Simulation summary

r²SCAN on HSE06 geometries predicts that Fe on Si's site in 3C-SiC in F-43m (3C polytype, charge -1, spin 5/2, about Td symmetry) has a total net spin on carbon atoms of 0.94 electrons, a total net spin on iron atoms of 3.74 electrons and a total net spin on silicon atoms of 0.32 electrons.